- TaCo3 (Pm-3m, #221), using the FeCo3 cell parameters: DFT-PBEsol DOS near EF (about ±0.2 eV) 0.826 states/eV per atom, average Fermi velocity 2.930 10⁵ m/s, G_Hill 195.9 GPa, modulus of elasticity (Hill average) 504.1 GPa, elastic tensor component C11 574.1 GPa, elastic tensor component C12 304.0 GPa